Within r²SCAN, monoclinic RhPtGe2 (space group P2_1/m) is found to have a 4d-projected electron count per Rh site in the occupied bands of 8.4, an occupied Rh 4d band center relative to the Fermi level of -3.06 eV, a 5d-projected electron count per Pt site in the occupied bands of 8.9, an occupied Pt 5d band center relative to the Fermi level of -4.19 eV, a 4s-projected electron count per Ge site in the occupied bands of 1.4 and an occupied Ge 4s band center relative to the Fermi level of -9.31 eV. triclinic BaCr2AsO10 (space group P-1) was studied in r²SCAN, where its 4p-projected electron count per As site in the occupied bands equals 1.2, its VBM-referenced center of mass of the occupied As 4p partial DOS equals -5.07 eV, its 2p-projected electron count per O site in the occupied bands equals 4.7 and its VBM-referenced center of mass of the occupied O 2p partial DOS equals -2.25 eV. rhombohedral Cs2Pd2Au (space group R-3m) was studied in r2SCAN+rVV10, where its 5p-projected electron count per Cs site in the occupied bands equals 6.0, its occupied Cs 5p band center relative to the Fermi level equals -10.33 eV, its 4d-projected electron count per Pd site in the occupied bands equals 9.5, its occupied Pd 4d band center relative to the Fermi level equals -2.20 eV, its 5d-projected electron count per Au site in the occupied bands equals 9.7 and its occupied Au 5d band center relative to the Fermi level equals -4.07 eV. Rh6In3Sn2B2 (space group P-62m) was studied in r²SCAN, where its 5s-projected electron count per Sn site in the occupied bands equals 1.4, its occupied Sn 5s band center relative to the Fermi level equals -7.22 eV, its 5p-projected electron count per Sn site in the occupied bands equals 2.4, its occupied Sn 5p band center relative to the Fermi level equals -3.01 eV, its 2p-projected electron count per B site in the occupied bands equals 2.3 and its occupied B 2p band center relative to the Fermi level equals -4.41 eV. orthorhombic BaPt (space group Cmcm) was studied in r²SCAN, where its 5p-projected electron count per Ba site in the occupied bands equals 6.0, its occupied Ba 5p band center relative to the Fermi level equals -13.23 eV, its 5d-projected electron count per Pt site in the occupied bands equals 9.5 and its occupied Pt 5d band center relative to the Fermi level equals -2.08 eV. Within r²SCAN, tetragonal BaAu2 (space group I4_1/amd) is found to have a 5p-projected electron count per Ba site in the occupied bands of 6.0, an occupied Ba 5p band center relative to the Fermi level of -14.11 eV, a 5d-projected electron count per Au site in the occupied bands of 9.8 and an occupied Au 5d band center relative to the Fermi level of -4.47 eV. Within r2SCAN+rVV10, Rb2La2PaS6 (space group C2/m) is found to have a 4p-projected electron count per Rb site in the occupied bands of 6.0, a VBM-referenced center of mass of the occupied Rb 4p partial DOS of -12.01 eV, a 5d-projected electron count per La site in the occupied bands of 1.7, a 4f-projected electron count per La site in the occupied bands of 0.2, a VBM-referenced center of mass of the occupied La 4f partial DOS of -2.83 eV and a 6d-projected electron count per Pa site in the occupied bands of 2.3. Ca3V10O25 (space group P1) was studied in r2SCAN+U, where its 3d-projected electron count per V site in the occupied bands equals 2.9, its VBM-referenced center of mass of the occupied V 3d partial DOS equals -4.70 eV, its 2p-projected electron count per O site in the occupied bands equals 4.9 and its VBM-referenced center of mass of the occupied O 2p partial DOS equals -4.45 eV. triclinic zinc pyrovanadate (space group P-1) was studied in r²SCAN, where its 3d-projected electron count per Zn site in the occupied bands equals 9.9, its VBM-referenced center of mass of the occupied Zn 3d partial DOS equals -4.35 eV, its 3d-projected electron count per V site in the occupied bands equals 2.9, its VBM-referenced center of mass of the occupied V 3d partial DOS equals -3.59 eV, its 2p-projected electron count per O site in the occupied bands equals 4.9 and its VBM-referenced center of mass of the occupied O 2p partial DOS equals -2.72 eV. Within r²SCAN, triclinic Pt2O3F2 (space group P-1) is found to have a 5d-projected electron count per Pt site in the occupied bands of 7.6, an occupied Pt 5d band center relative to the Fermi level of -4.72 eV, a 2p-projected electron count per O site in the occupied bands of 4.8, an occupied O 2p band center relative to the Fermi level of -4.79 eV, a 2p-projected electron count per F site in the occupied bands of 5.5 and an occupied F 2p band center relative to the Fermi level of -5.98 eV. Within r2SCAN+rVV10, Tl2Cu2GeTe4 (space group Fmm2) is found to have a 6s-projected electron count per Tl site in the occupied bands of 1.9, an occupied Tl 6s band center relative to the Fermi level of -5.33 eV, a 6p-projected electron count per Tl site in the occupied bands of 1.2, a 3d-projected electron count per Cu site in the occupied bands of 9.8, an occupied Cu 3d band center relative to the Fermi level of -2.46 eV and a 4s-projected electron count per Ge site in the occupied bands of 1.5. triclinic HgCr2(P2O7)2 (space group P-1) was studied in r2SCAN+U, where its 2p-projected electron count per O site in the occupied bands equals 5.0 and its VBM-referenced center of mass of the occupied O 2p partial DOS equals -4.06 eV. tetragonal Mg2Rh5InB2 (space group P4/mbm) was studied in r²SCAN, where its 2p-projected electron count per B site in the occupied bands equals 2.4 and its occupied B 2p band center relative to the Fermi level equals -4.56 eV. monoclinic Sr4Ag2Au5 (space group P2/m) was studied in r²SCAN, where its 4d-projected electron count per Ag site in the occupied bands equals 9.9, its occupied Ag 4d band center relative to the Fermi level equals -5.05 eV, its 5d-projected electron count per Au site in the occupied bands equals 9.9 and its occupied Au 5d band center relative to the Fermi level equals -4.50 eV. Within r²SCAN, orthorhombic Ti2MnSi2 (space group Immm) is found to have a 3d-projected electron count per Ti site in the occupied bands of 3.0, an occupied Ti 3d band center relative to the Fermi level of -1.64 eV, a 3d-projected electron count per Mn site in the occupied bands of 5.8, an occupied Mn 3d band center relative to the Fermi level of -2.66 eV, a 3p-projected electron count per Si site in the occupied bands of 3.1 and an occupied Si 3p band center relative to the Fermi level of -3.68 eV. triclinic C10H20N4O3 (space group P-1) was studied in r2SCAN+rVV10, where its 2p-projected electron count per N site in the occupied bands equals 3.4 and its VBM-referenced center of mass of the occupied N 2p partial DOS equals -4.96 eV. Within r²SCAN, orthorhombic Y2Au5Al8Si2 (space group Cmmm) is found to have a 3p-projected electron count per Si site in the occupied bands of 3.0 and an occupied Si 3p band center relative to the Fermi level of -3.64 eV. orthorhombic Gd2PuO6 (space group Immm) was studied in r2SCAN+U, where its 5d-projected electron count per Gd site in the occupied bands equals 1.1, its VBM-referenced center of mass of the occupied Gd 5d partial DOS equals -3.21 eV, its 4f-projected electron count per Gd site in the occupied bands equals 7.1, its VBM-referenced center of mass of the occupied Gd 4f partial DOS equals -2.59 eV, its 6d-projected electron count per Pu site in the occupied bands equals 1.4 and its VBM-referenced center of mass of the occupied Pu 6d partial DOS equals -3.93 eV. cubic Fr4RbHg3F12 (space group Im-3m) was studied in r²SCAN, where its 4p-projected electron count per Rb site in the occupied bands equals 5.9, its occupied Rb 4p band center relative to the Fermi level equals -8.51 eV, its 5d-projected electron count per Hg site in the occupied bands equals 9.8, its occupied Hg 5d band center relative to the Fermi level equals -4.65 eV, its 2p-projected electron count per F site in the occupied bands equals 5.7 and its occupied F 2p band center relative to the Fermi level equals -2.50 eV. Within r2SCAN+rVV10, orthorhombic BaY4Te6 (space group Cmcm) is found to have a 5p-projected electron count per Ba site in the occupied bands of 6.0, an occupied Ba 5p band center relative to the Fermi level of -14.37 eV, a 4d-projected electron count per Y site in the occupied bands of 2.1, a 5s-projected electron count per Te site in the occupied bands of 1.7, an occupied Te 5s band center relative to the Fermi level of -12.08 eV and a 5p-projected electron count per Te site in the occupied bands of 4.7. triclinic NaCmI4 (space group P-1) was studied in r2SCAN+rVV10, where its Cm 6d electron count per atom (filled states) equals 1.9, its Cm 5f electron count per atom (filled states) equals 7.1, its occupied Cm 5f band center relative to the VBM equals -2.83 eV, its 5p-projected electron count per I site in the occupied bands equals 5.4 and its VBM-referenced center of mass of the occupied I 5p partial DOS equals -1.47 eV. Sc2Fe3Ge (space group P63/mmc) was studied in r²SCAN, where its 4p-projected electron count per Ge site in the occupied bands equals 3.5 and its occupied Ge 4p band center relative to the Fermi level equals -3.46 eV. monoclinic Zr3Au4Zn2 (space group C2/m) was studied in r²SCAN, where its 4d-projected electron count per Zr site in the occupied bands equals 3.3, its occupied Zr 4d band center relative to the Fermi level equals -2.26 eV, its 5d-projected electron count per Au site in the occupied bands equals 9.6, its occupied Au 5d band center relative to the Fermi level equals -5.22 eV, its 3d-projected electron count per Zn site in the occupied bands equals 9.9 and its occupied Zn 3d band center relative to the Fermi level equals -7.61 eV. Within r²SCAN, Sr2NbO3N (space group Cmcm) is found to have a 4d-projected electron count per Nb site in the occupied bands of 2.7, a VBM-referenced center of mass of the occupied Nb 4d partial DOS of -3.99 eV, a 2p-projected electron count per O site in the occupied bands of 5.2, a VBM-referenced center of mass of the occupied O 2p partial DOS of -2.83 eV, a 2p-projected electron count per N site in the occupied bands of 4.2 and a VBM-referenced center of mass of the occupied N 2p partial DOS of -2.31 eV. Within r2SCAN+rVV10, tetragonal La2MgNiBi (space group P4/mmm) is found to have a 6s-projected electron count per Bi site in the occupied bands of 1.7, an occupied Bi 6s band center relative to the Fermi level of -10.64 eV, a 6p-projected electron count per Bi site in the occupied bands of 3.9 and an occupied Bi 6p band center relative to the Fermi level of -2.19 eV. AuGeSe (space group Pca21) was studied in r²SCAN, where its 4p-projected electron count per Se site in the occupied bands equals 4.5 and its occupied Se 4p band center relative to the Fermi level equals -3.55 eV. Tl4Mg3MnF12 (space group Im-3m) was studied in r2SCAN+U, where its 2p-projected electron count per F site in the occupied bands equals 5.7 and its VBM-referenced center of mass of the occupied F 2p partial DOS equals -3.58 eV. tetragonal Sc2VRu5Si2 (space group P4/mbm) was studied in r²SCAN, where its 3p-projected electron count per Si site in the occupied bands equals 2.7 and its occupied Si 3p band center relative to the Fermi level equals -4.29 eV. monoclinic ScCoAs (space group P2_1/m) was studied in r²SCAN, where its 4p-projected electron count per As site in the occupied bands equals 4.0 and its occupied As 4p band center relative to the Fermi level equals -4.40 eV. Within r2SCAN+U, tetragonal K2NiPuO6 (space group I4/mmm) is found to have a 3p-projected electron count per K site in the occupied bands of 5.9, a VBM-referenced center of mass of the occupied K 3p partial DOS of -11.43 eV, a 3d-projected electron count per Ni site in the occupied bands of 8.0, a VBM-referenced center of mass of the occupied Ni 3d partial DOS of -3.69 eV, a 6d-projected electron count per Pu site in the occupied bands of 1.7 and a VBM-referenced center of mass of the occupied Pu 6d partial DOS of -3.58 eV. hexagonal CsRbAuH3 (space group P6_3/mmc) was studied in r²SCAN, where its 5p-projected electron count per Cs site in the occupied bands equals 6.0, its VBM-referenced center of mass of the occupied Cs 5p partial DOS equals -8.61 eV, its 4p-projected electron count per Rb site in the occupied bands equals 6.0, its VBM-referenced center of mass of the occupied Rb 4p partial DOS equals -11.49 eV, its 5d-projected electron count per Au site in the occupied bands equals 9.8 and its VBM-referenced center of mass of the occupied Au 5d partial DOS equals -3.18 eV. tetragonal IrIn2Ga (space group I4_1/amd) was studied in r²SCAN, where its 5d-projected electron count per Ir site in the occupied bands equals 8.0, its VBM-referenced center of mass of the occupied Ir 5d partial DOS equals -3.17 eV, its 5s-projected electron count per In site in the occupied bands equals 1.3, its VBM-referenced center of mass of the occupied In 5s partial DOS equals -5.36 eV, its 5p-projected electron count per In site in the occupied bands equals 1.6 and its VBM-referenced center of mass of the occupied In 5p partial DOS equals -2.90 eV.